Calculated properties

With HSE06 on r²SCAN+rVV10 geometries, we obtain for a CuInP2S6-type monolayer of CuBiP2Se6 in its polar form (the polar form is taken with its dipole pointing up, in an applied vertical field D/ε0, positive upward, atoms held fixed) (remark: not checked against measurements) an area-normalized OOP electronic polarizability over ε_0 (slope of the potential step ΔV vs. applied field) of 5.58 Å.